Calculated properties

clausthalite (lead monoselenide), Ge substitutional on Se (GeSe) by r2SCAN+rVV10 (remark: this charge state isn't settled) => distance from the Ge atom to its nearest neighbour, Se (charge +4) 2.52 Å, displacement of the Ge atom from the lattice site (charge +4) 2.37 Å, distance from the Ge atom to its nearest neighbour, Pb (charge -2) 2.87 Å, displacement of the Ge atom from the lattice site (charge -2) 0.00 Å